Simulation summary

Task: estimate the DD-PBE0 on HSE06 geometries result for the P$_{\mathrm{N}}$-Fe$_{\mathrm{Ga}}$ associate in GaN (charge +1, spin 2, about C3v symmetry, nucleus: Ga with 4 N at 1.92 to 1.98 Å, 2.91 Å from the atom with the most spin, mean of 3 alike) (remark: may be spin-contaminated; the isotropic part lacks core polarization).
Answer: isotropic ⁶⁹Ga hyperfine coupling a 7.06 MHz and axial ⁶⁹Ga hyperfine coupling b (A∥ = a + 2b) 0.87 MHz

Task: estimate the r²SCAN on HSE06 geometries result for Zn on Ga's site next to interstitial H in β-Ga2O3 [C2/m] (charge +1, spin 1/2, on the Ga site with 4 O at a mean 1.84 Å, about C1 symmetry, nucleus: Ga with 4 O at 1.82 to 1.87 Å, 3.25 Å from the atom with the most spin) (remark: the isotropic part lacks core polarization; in a test radical the isotropic part was over 25% off the all-electron value).
Answer: isotropic ⁶⁹Ga hyperfine coupling a -29.0 MHz and axial ⁶⁹Ga hyperfine coupling b (A∥ = a + 2b) 0.68 MHz

Q: What does PBEsol on HSE06 geometries give for the V$_{\mathrm{Ga}}$-Se$_{\mathrm{As}}$ associate in GaAs (charge -1, spin 1/2, about Cs symmetry, nucleus: Ga with 4 As at 2.43 to 2.47 Å, 2.43 Å from the atom with the most spin, mean of 2 alike) (remark: probably depends on the cell's size; the isotropic part lacks core polarization)?
A: The isotropic ⁶⁹Ga hyperfine coupling a is -11.9 MHz and the axial ⁶⁹Ga hyperfine coupling b (A∥ = a + 2b) is 1.72 MHz.